Simulation summary

[LAK on r²SCAN geometries] glassy Ga2O3, O atom (bonded to 4 Ga; 3.53 Å from the defect) at an O vacancy holding one H (charge +1; as H on metal; the missing O was bonded to 3 Ga; nearest metals Ga at 1.9 Å, Ga at 2.1 Å, Ga at 2.1 Å, Ga at 3.0 Å and Ga at 3.2 Å) (remark: such values missed their lab check; a learned potential made the glass; the sign means little, as η is near 1): ¹⁷O quadrupolar coupling constant C_Q = -2.13 MHz
[LAK on r²SCAN geometries] heavily doped InSb (F-43m) with 6.25% substitution of Sb by C ([C] = 9.0×10²⁰ cm⁻³), periodically arranged neutral impurities, cell dimensions from r2SCAN+rVV10 for the undoped crystal, no spin-orbit interaction (remark: not checked against measurements): Fermi level depth below the valence band maximum (undoped host, rigid-band approximation, same hole concentration) = 0.305 eV, g(E_F) of the undoped host in the rigid-band model at equal hole concentration = 4.9e+21 per eV per cm³
[HSE06] near-interfacial H_i defect in an a-Y2O3/a-SiO2 stack, depth of 3.7 Å in amorphous Y2O3 from interface 1, 1 O neighbor(s) in charge state +1, 3 Y neighbor(s) in charge state -1 (remark: one site in one model; its depth differs with its charge): M_tot (spin) for charge state +1 = 0.00 μB, shortest bond distance from the H atom, to a neighbouring O, charge state +1 = 0.973 Å, IAO atomic charge of H for the defect in charge state +1 = 0.36 e
[r2SCAN] amorphous In-Ga-Zn oxide (In:Ga:Zn = 2:3:1), O atom (bonded to 3 In and 1 Zn; 2.74 Å from the defect) at an O vacancy (charge +2; the missing O was bonded to 3 In and 1 Ga; nearest metals In at 2.4 Å, In at 2.4 Å, In at 2.5 Å, Ga at 2.6 Å and Ga at 2.6 Å) (remark: not checked against measurements; a learned potential made the glass; includes a lasting rearrangement of the glass; without the cell's charged background, about 0.2 eV higher per unit of positive charge; with the core hole its sign may differ): initial-state oxygen 1s core-electron binding energy minus its mean value in the film without defects = 0.71 eV, O 1s binding energy shift without final-state effects, relative to the same atom in the absence of the defect = 0.50 eV
[rev-vdW-DF2] a-InGaZnO4 with 6.9 surface OH sites per nm², band of the O-H stretch of OH bonded to Ga and In (one mode per cell) at the reacting site before the step O-H* + MoO2Cl2 → O-MoO2Cl* + HCl, lateral cell size 1.2 nm² (remark: not checked against measurements; one small patch, and a learned potential made the glass): per-cell infrared absorption intensity for light polarized normal to the surface = 11 km/mol
[r²SCAN on HSE06 geometries] quartz-type GeO2, S_O, charge +1, spin 1/2, about C1 symmetry, nucleus: O with 2 Ge at 1.73 to 1.75 Å, 3.02 Å from the atom with the most spin (remark: a lower, rearranged state exists; in a test radical the isotropic part was over 25% off the all-electron value): isotropic hyperfine parameter a for ¹⁷O = -6.21 MHz, ¹⁷O dipolar hyperfine coupling T (A∥ = a_iso + 2T) = -6.99 MHz
[transition-state theory on RPBE//r²SCAN+rVV10] chlorinated (0001) face of α-phase Al2O3 with surface densities of 5.1 nm⁻² for terminal Cl and 5.1 nm⁻² for μ-OH, etch step *AlCl + HCl(g) → *AlCl-Cl + H (on 1 O) (HCl splitting its H-Cl bond), periodic slab with a lateral area of 1.37 nm² (remark: not checked against measurements; a lower path may exist): log10 of the forward rate per vacant site (s⁻¹) from the gas at a reactant partial pressure of 1 Torr and 25 °C = -19.0, log10 of the forward rate per vacant site (s⁻¹) from the gas at a reactant partial pressure of 1 Torr and 250 °C = -10.0, log10 of the forward rate per vacant site (s⁻¹) from the gas at a reactant partial pressure of 1 Torr and 600 °C = -5.1
[HSE06 ΔSCF on r²SCAN+rVV10 geometries] hydroxylated (111)-oriented slab of bixbyite In2O3 with 3.4 bridged OH groups per nm², surface In atom (bonded to 5 O, and to F of the adsorbate; 1.4 Å below the adsorbate-free surface's top heavy atom; one of 2 alike) beside the adsorbed product of the step O-H* + WF6 → O-WF5* + HF, surface concentration Γ = 0.56 nm⁻² (remark: its lab check passed, but had no case like this; the product may have lower forms): In 3d5/2 binding energy shift relative to the substrate peak = 0.36 eV
[HSE06] HfO2 (space group Pca2_1), In_Hf, charge +1, spin 1, about C1 symmetry, nucleus: O with 2 Hf at 2.12 to 2.18 Å, 1 In at 2.33 Å and 1 O at 2.42 Å, with the most spin (remark: a lower, rearranged state exists; the electron may be partly the host's own): isotropic hyperfine parameter a for ¹⁷O = -23.5 MHz, ¹⁷O dipolar hyperfine coupling T (A∥ = a_iso + 2T) = -55.2 MHz, ¹⁷O NQCC = -12.0 MHz, EFG asymmetry parameter η = 0.03, spin-up minus spin-down electron count in the atom's Voronoi cell = 0.723 electrons, site-projected net spin of s character (PAW sphere) = 0.011 electrons
[r²SCAN+rVV10] polar orthorhombic ZrO2 (S.G. 29, Pca21), 3.12% O site vacancies, uncompensated, constrained to polar-phase (001) (ε_biaxial = -2%), own most stable orientation, Zr32O62 per cell: effective coordination number of Zr = 6.5, mean bond distance of Zr to its bonded neighbours = 2.143 Å, effective coordination number of O = 3.4, mean bond distance of O to its bonded neighbours = 2.142 Å
[ωB97M-V/SMD//B3LYP-D4] first transition state in the aqueous cleavage of the Si-H bond of SiH2(GeH3)-H (a cluster model of SiGe) by water (helped by NH3), 3 further explicit waters, etchant at 1 mol/L, associative path; at this point: Si-O forms and H transfer: WBI of the Si–H bond to the leaving group = 0.94, IAO-derived charge of the silicon center = 0.49 e, IAO partial charge of the leaving hydrogen atom = -0.16 e, WBI of the forming Si–O bond = 0.18
[RPBE//r²SCAN+rVV10] m-ZrO2(001) with 7.5 bridging OH nm⁻², after Cl substitution of 7.5 OH nm⁻², reaction OH(surface) + HCl(g) → Cl(surface) + H2O(g), lateral cell area of 1.07 nm² (remark: not checked against measurements): ΔE_r averaged over coverage from 0 to this value = 0.22 eV, mean energy change of the reaction on going from 5.6 nm⁻² to this coverage = 0.54 eV